At the r²SCAN+rVV10 level, the reaction Si-N + NH3 → Si-NH2 + H-N of one molecule with one Si-N bond in amorphous Hf2Si2O5N2 (at one 1.78 Å bond picked for a low transition state, with the attacked Si bonded to 2 O and 2 N, and the leaving N to 1 Si and 3 Hf at angles of 98°, 112° and 136° to the bond, in the product) (remark: a learned potential made the glass; other bonds change too) shows a distance from the attacked Si to the leaving N of 3.27 Å, a distance from the attacked Si to the molecule's N of 1.70 Å, a distance from the molecule's N to the transferred H of 1.66 Å and a distance from the leaving N to the transferred H of 1.07 Å.
At the r²SCAN+rVV10 level, the reaction Si-N + NH3 → Si-NH2 + H-N of one molecule with one Si-N bond in a-SiOCN (11 at.% H, Si40O40N18C10H14 supercell) (at one 1.8 Å bond picked for a low transition state, with the attacked Si bonded to 1 O, 2 N and 1 C, and the leaving N to 3 Si at angles of 111° and 131° to the bond, with the molecule beside it, before it reacts) (remark: the glass is a bond-switching model; other bonds change too) shows a distance from the attacked Si to the leaving N of 1.81 Å, a distance from the attacked Si to the molecule's N of 3.75 Å, a distance from the molecule's N to the transferred H of 1.02 Å and a distance from the leaving N to the transferred H of 2.59 Å.
At the r²SCAN+rVV10 level, the reaction Si-N + HCl → Si-Cl + H-N of one molecule with one Si-N bond in hydrogenated amorphous SiCN with 39 atomic percent hydrogen (simulated as Si36N22C28H54) (at one 1.77 Å bond picked as typical, with the attacked Si bonded to 1 N and 3 C, and the leaving N to 3 Si at angles of 113° and 119° to the bond, with the molecule beside it, before it reacts) (remark: the glass is a bond-switching model) shows a distance from the attacked Si to the leaving N of 1.76 Å, a distance from the attacked Si to the molecule's Cl of 5.49 Å, a distance from the molecule's Cl to the transferred H of 1.29 Å and a distance from the leaving N to the transferred H of 5.05 Å.
At the r²SCAN+rVV10 level, the reaction Si-N + H2O → Si-OH + H-N of one molecule with one Si-N bond in hydrogenated amorphous silicon nitride (SiN:H) with 20% H (modelled as Si44N62H26) (at one 1.76 Å bond picked as typical, with the attacked Si bonded to 4 N, and the leaving N to 3 Si at angles of 120° and 122° to the bond, with the molecule beside it, before it reacts) (remark: the glass is a bond-switching model) shows a distance from the attacked Si to the leaving N of 1.76 Å, a distance from the attacked Si to the molecule's O of 4.00 Å, a distance from the molecule's O to the transferred H of 0.99 Å and a distance from the leaving N to the transferred H of 3.34 Å.
According to r²SCAN+rVV10, the reaction Si-N + H2O → Si-OH + H-N of one molecule with one Si-N bond in glassy Si4O5N2 (at one 1.73 Å bond picked as typical, with the attacked Si bonded to 2 O and 2 N, and the leaving N to 3 Si at angles of 131° and 131° to the bond, in the product) (remark: a learned potential made the glass; the attacked bond doesn't fully break) has a distance from the attacked Si to the leaving N of 1.91 Å, a distance from the attacked Si to the molecule's O of 1.75 Å, a distance from the molecule's O to the transferred H of 3.32 Å and a distance from the leaving N to the transferred H of 1.02 Å.
At the r²SCAN+rVV10 level, the reaction Si-N + NH3 → Si-NH2 + H-N of one molecule with one Si-N bond in glassy Si3N4 (initial state with the molecule next to one typical site: 1.84 Å bond, target Si with 4 N neighbors, leaving N with 3 Si neighbors, angles to the bond 102° and 118°) (remark: a learned potential made the glass; other bonds change too; the molecule is no longer intact at the start) shows a distance from the attacked Si to the leaving N of 3.18 Å, a distance from the attacked Si to the molecule's N of 1.78 Å, a distance from the molecule's N to the transferred H of 1.04 Å and a distance from the leaving N to the transferred H of 2.59 Å.
At the r²SCAN+rVV10 level, the reaction Si-N + HF → Si-F + H-N of one molecule with one Si-N bond in hydrogenated amorphous silicon carbonitride (SiCN:H) with 21% H (modelled as Si46N32C26H28) (at one 1.79 Å bond picked as typical, with the attacked Si bonded to 3 N and 1 C, and the leaving N to 3 Si at angles of 116° and 120° to the bond, in the product) (remark: the glass is a bond-switching model; the attacked bond doesn't fully break) shows a distance from the attacked Si to the leaving N of 2.04 Å, a distance from the attacked Si to the molecule's F of 1.70 Å, a distance from the molecule's F to the transferred H of 3.29 Å and a distance from the leaving N to the transferred H of 1.06 Å.
At the r²SCAN+rVV10 level, the reaction Si-N + HF → Si-F + H-N of one molecule with one Si-N bond in amorphous Si2N2O (at one 1.75 Å bond picked as typical, with the attacked Si bonded to 1 O and 3 N, and the leaving N to 3 Si at angles of 87° and 134° to the bond, in the product) (remark: a learned potential made the glass; other bonds change too) shows a distance from the attacked Si to the leaving N of 2.93 Å, a distance from the attacked Si to the molecule's F of 1.67 Å, a distance from the molecule's F to the transferred H of 3.78 Å and a distance from the leaving N to the transferred H of 1.03 Å.
At the r²SCAN+rVV10 level, the reaction Si-N + H2 → Si-H + H-N of one molecule with one Si-N bond in silicon-rich amorphous SiN:H containing 13 at.% hydrogen (modeled as Si52N56H16) (at one 1.79 Å bond picked for a low transition state, with the attacked Si bonded to 2 N and 2 Si, and the leaving N to 3 Si at angles of 112° and 115° to the bond, with the molecule beside it, before it reacts) (remark: the glass is a bond-switching model) shows a distance from the attacked Si to the leaving N of 1.79 Å, a distance from the attacked Si to the molecule's attacking H of 2.93 Å, a distance from the molecule's attacking H to the transferred H of 0.75 Å and a distance from the leaving N to the transferred H of 2.29 Å.
According to r²SCAN+rVV10, the reaction Si-N + H2 → Si-H + H-N of one molecule with one Si-N bond in amorphous SiBCN with 8% H (modelled as Si28B24N54C8H10) (at one 1.9 Å bond picked for a low product, with the attacked Si bonded to 3 N and 1 C, and the leaving N to 1 B and 2 Si at angles of 103° and 154° to the bond, with the molecule beside it, before it reacts) (remark: the glass is a bond-switching model; other bonds change too) has a distance from the attacked Si to the leaving N of 1.96 Å, a distance from the attacked Si to the molecule's attacking H of 2.31 Å, a distance from the molecule's attacking H to the transferred H of 0.75 Å and a distance from the leaving N to the transferred H of 2.11 Å.